First-principles data

3C-SiC [F$\bar{4}$3m], Na$_{Si}$, neutral, 3 unpaired electrons, 1e20 defects/cm³ by HSE06 (partly with r2SCAN force constants) + T-matrix and Boltzmann transport (remark: the same calculation in r2SCAN missed its lab check; leaves out scattering by the defect's spin or reorientation; may not be converged in the phonon mesh; the change in the bonds probably reaches beyond the atoms calculated; from a small supercell, whose images affect the defect strongly) -> lattice thermal conductivity at 300 K (free paths limited by boundaries to 20 nm) 29.1 W/(m K), lattice thermal conductivity at 300 K (free paths limited by boundaries to 100 nm) 61.4 W/(m K), lattice thermal conductivity at 300 K (free paths limited by boundaries to 1000 nm) 104 W/(m K)